Simulation summary

## Fe2OTeCl2 in #59, at 1 GPa
r2SCAN+rVV10 results
magnetic moment: 1.28 Bohr magnetons per atom